{"compound": "Ga2SbN2As", "space_group": "P3m1", "method": "PET-MAD-S 1.6 (machine-learned potential)", "remark": "without LO-TO splitting", "highest zone-center phonon frequency [cm-1]": 547}
{"compound": "Na4Ni3Pd3", "space_group": "Cm", "method": "HISS", "remark": "doubtful: the cell isn't fully relaxed", "density of states within about 0.4 eV of the Fermi level [states/eV per atom]": 0.208, "spin polarisation near the Fermi level [%]": -4.77, "largest spin moment on one atom [μB]": 1.019, "energy of mixing from Na2Pd3 and Na2Ni3 in the Immm structure [meV/atom]": -146.3}
{"compound": "Bi2AsN", "space_group": "P4/mmm", "method": "optB88-vdW", "volume [Å³/atom]": 22.7}
{"compound": "orthorhombic SiS2", "method": "PBEsol on HSE06 bands+SOC", "electron mobility at 300 K (mean over directions) [cm²/(V s)]": 80.31, "hole mobility at 300 K (mean over directions) [cm²/(V s)]": 26.20}
{"compound": "infinite-layer CaCuO2", "system": "biaxially strained by +1.6% in the (110) plane, cell otherwise fixed", "measured": "unstrained CaCuO2 (P4/mmm): band gap = 1.5 eV", "method": "optB86b-vdW", "theoretical band gap [eV]": 0.00}
{"compound": "Nb2Ru", "space_group": "P-3m1", "system": "at 2 GPa", "method": "r²SCAN", "volume [Å³/atom]": 16.2}
{"compound": "ordered AlP0.2As0.2Sb0.6", "space_group": "Imm2", "system": "P = 2 GPa", "method": "DSH", "theoretical band gap [eV]": 1.70}
{"compound": "NaYIn2Cl6", "space_group": "R3", "system": "on the lattice of NaScIn2Cl6", "method": "DD-PBE0", "theoretical smallest direct gap [eV]": 5.276}
{"compound": "NbRuCuAl", "space_group": "F-43m", "method": "r²SCAN", "elastic constant C44 [GPa]": 84.68, "Poisson's ratio (Hill average)": 0.387, "longitudinal speed of sound in a polycrystal [km/s]": 5.710, "transverse speed of sound in a polycrystal [km/s]": 2.449, "elastic Debye temperature [K]": 338.5}
{"compound": "ordered HgSe0.25Te0.75", "space_group": "I-42m", "method": "r²SCAN", "lowest optical phonon at the zone centre (negative if imaginary) [cm⁻¹]": 14.05}
{"compound": "ordered Cd0.75Hg0.25TlCl", "space_group": "I-42m", "method": "r²SCAN", "density of states within about 0.4 eV of the Fermi level [states/eV per atom]": 0.097, "highest zone-centre vibration of the computed cell [cm⁻¹]": 111.5, "energy of mixing from HgTlCl and CdTlCl in the P4/nmm structure [meV/atom]": -2.812}
{"compound": "WRh2Al", "space_group": "P4/mmm", "method": "WC+SOC", "density of states within about 0.2 eV of the Fermi level [states/eV per atom]": 0.315, "mean Fermi velocity [10⁵ m/s]": 5.823}
{"compound": "YSbS3", "space_group": "P2_1/m", "method": "LDA", "remark": "doubtful", "hole mass (harmonic mean over directions) [m_e]": 0.787}
{"compound": "ordered Zn0.25Cd0.75At2", "space_group": "P-3m1", "method": "rVV10", "elastic constant C33 [GPa]": 27.63, "elastic constant C44 [GPa]": 4.56, "highest zone-centre vibration of the computed cell [cm⁻¹]": 118.4, "energy of mixing from CdAt2 and ZnAt2 in the P-3m1 structure [meV/atom]": 3.925, "Poisson's ratio (Hill average)": 0.338}
{"compound": "CaBi2S4", "space_group": "R-3m", "method": "r2SCAN+rVV10", "lowest optical phonon at the zone centre (negative if imaginary) [cm⁻¹]": 31.42}
{"compound": "LaCoP", "space_group": "I4_1md", "system": "-1.6% (001) biaxial strain", "method": "r2SCAN+SOC", "volume [Å³/atom]": 18.5}
{"compound": "MgCu2Zn4", "space_group": "I4/mmm", "method": "HSE06", "theoretical band gap [eV]": 0.00}
{"compound": "Hg3BeSeTe3", "space_group": "Pmm2", "method": "HSE06", "lowest optical phonon at the zone centre (negative if imaginary) [cm⁻¹]": 23.03}
{"compound": "TiNbRu3Ga", "space_group": "Amm2", "system": "[001] axis strained uniaxially by -1.5%", "method": "PET-OMat-S (machine-learned potential)", "energy relative to the unstrained cell [meV/atom]": 2.531, "uniaxial stress, positive in tension [GPa]": -3.557}
{"compound": "HfCo2Ag", "space_group": "P4/mmm", "method": "GGA-PBEsol", "density of states within about 0.2 eV of the Fermi level [states/eV per atom]": 0.785, "mean Fermi velocity [10⁵ m/s]": 2.088, "spin polarisation near the Fermi level [%]": -83.99, "shear modulus (Hill average) [GPa]": 93.06, "Young's modulus (Hill average) [GPa]": 239.5, "elastic constant C11 [GPa]": 287.1}
{"compound": "InGa5BP7", "space_group": "R3m", "method": "HSE12s", "theoretical band gap [eV]": 0.70}
{"compound": "CsNdS2", "space_group": "P6_3/mmc", "method": "HSE06", "volume [Å³/atom]": 31.2}
{"compound": "B2PSb", "space_group": "R3m", "method": "mBJ", "theoretical smallest direct gap [eV]": 1.473}
{"compound": "MgSnTeO6", "space_group": "P312", "method": "GGA-PBEsol", "formation energy [eV/atom]": -1.65}